DFT results

an extra Y atom in organosilicate glass (SiCOH) with CH2 as a quarter of its bridges, charge 0, mean over cells' lowest sites
functional: PBEsol on r2SCAN geometries
remark: not checked against measurements; the glass is a bond-switching model
solution energy referenced to bulk Y: 1.07 eV
solution energy referenced to the isolated Y atom: -3.54 eV

Pd interstitial in hydrogenated amorphous silicon nitride (a-SiN:H, 20 at.% H), charge +2, Fermi level at mid-gap, mean over cells' lowest sites
functional: r2SCAN+rVV10 on r2SCAN geometries
remark: not checked against measurements; the glass is a bond-switching model; the guest binds to a flaw of the glass in some cells
solution energy referenced to bulk Pd: 3.48 eV
solution energy referenced to the isolated Pd atom: -0.96 eV